Within r²SCAN with independent particles and HSE06's gap, at 365 nm, AcGaO3 (space group Pm-3m) (gap: HSE06, wavelength: 365, thickness: 500) is found to have a real part of the refractive index at 365 nm (provided the direct gap exceeds the photon energy) of 2.12 and a Δn at 365 nm (for hν < direct E$_{g}$) of 0.000.
Within r²SCAN, from the Fermi surface, CdO (space group #221) is found to have an average unscreened plasma frequency of 1.11 eV.
Within anisotropic Eliashberg theory in r²SCAN, RhGe (space group Pnma) is found to have a superconducting transition temperature from anisotropic Eliashberg theory in r2SCAN, including any correction for spin-orbit coupling of 2.4 K.
Within r²SCAN+rVV10, La3Sb2S (space group P-3m1) is found to have a shear modulus of elasticity of 37 GPa and an E of 92 GPa.
C14 WFe$_{2}$ was studied in r2SCAN, where its max. atomic moment equals 2.66 Bohr magnetons, its spontaneous magnetization equals 1.56 T, its magnitude of the spin polarization at the Fermi level equals 10 % and its energy of the lowest non-ferromagnetic order relative to the ferromagnetic state equals 43 meV per magnetic atom.
Within r2SCAN, AgGaAl$_{4}$S$_{8}$ (space group #111) is found to have a bulk elastic modulus of 44 GPa.
Zr$_{5}$GaSn$_{3}$(10$\bar{1}$0) (space group #193) was studied in r2SCAN, where its E$_{vac}$ − E$_{F}$ equals 4.3 eV.
2H-SnS$_{2}$ was studied in r²SCAN+rVV10, where its lattice thermal conductivity along the most conductive direction at room temperature (BTE, r2SCAN) equals 16.11 W/(m·K).
Y$_{5}$AlS$_{4}$ (space group #87) was studied in r2SCAN, where its net magnetic moment μ equals 0.0 Bohr magnetons per atom.
FeCoP (space group #62) was studied in r²SCAN+DMFT at 600 K with a fixed double counting, paramagnetic, with an assumed rate for phonons, where its electrical resistivity at 600 K from dynamical mean-field theory equals 197 μΩ·cm.
TaNi$_{4}$P$_{2}$ (space group #136) was studied in r²SCAN, for the best-conducting or the mean polarisation (remark: above a zero of ε1 at 0.52 eV that is too damped to count), where its energy ħω_pl of the lowest plasma resonance (highest-conductivity or mean polarisation) equals 22.90 eV.
Ba6YMn(BO3)6 (space group P-1) (temperature: 300) was studied in Boltzmann equation in the hybrid HSE06 (remark: without scattering by spins), where its HSE06-BTE ⟨κ$_{l}$⟩ at room temperature equals 1.88 W/(m·K), its κ$_{L}$ along the lowest-κ direction at room temperature (HSE06, BTE) equals 1.75 W/(m·K) and its max-to-min anisotropy ratio of the phonon thermal conductivity at room temperature from HSE06 BTE calculations equals 1.19.
Cd$_{4}$TeSe$_{3}$ (space group #25) was studied in r²SCAN+rVV10, where its E$_{f}$ equals -0.7 eV atom⁻¹.
Sr$_{2}$InNbO$_{6}$ (space group #14) was studied in r2SCAN, where its E$_{f}$ equals -2.9 eV atom⁻¹.
Sb2TeSe5 (space group Cmcm) was studied in r²SCAN+D4, where its volumetric mass density equals 4.94 g/cm^3, its energy above the convex hull of competing phases equals 120 meV atom⁻¹ and its density of states at the Fermi level equals 0.12 per eV per atom.
Within r2SCAN, MgHgZn$_{2}$S$_{4}$ (space group #121) is found to have a κ$_{ph}$,a (300 K, r2SCAN BTE) of 3.88 W/(m·K), a lattice thermal conductivity along the b axis at room temperature (BTE, r2SCAN) of 3.88 W/(m·K), a c-axis lattice thermal conductivity at room temperature from the Boltzmann transport equation with r2SCAN of 2.88 W/(m·K), a Λ at κ$_{cum}$/κ$_{L}$ = 0.5 (r2SCAN phonon BTE, 300 K) of 77.9 nm, an isotopically pure average lattice thermal conductivity at room temperature (r2SCAN, BTE) of 3.63 W/(m·K) and a four-phonon contribution to the total scattering rate of heat-carrying phonons at room temperature (BTE, r2SCAN) of 26.5 %.